First-principles data

## (101)-oriented alpha-cristobalite SiO₂ with 4.9 Q3 Si-OH surface sites per nm², band of the O-H stretch of OH bonded to Ga (one mode per cell) at the reacting site after the step Ga-O-H* + HfCl4 → Ga-O-HfCl3* + HCl (earlier: GaMe3 binds at O-H and loses Me as CH4, then H2O replaces the grafted group's Me with OH, releasing CH4 (twice)), 1.6 nm² cell
PBEsol results
remark: another conformer than in r2SCAN+rVV10; the product may have lower forms
mean length of the stretching bonds: 0.970 Å